Within r2SCAN+rVV10, cubic Zr(BH<sub>4</sub>)<sub>4</sub> [P-43m] is found to have a bulk modulus B of 8 GPa.

Within r²SCAN, tetragonal LaTiCo [P4/nmm] is found to have a bulk modulus B of 85 GPa.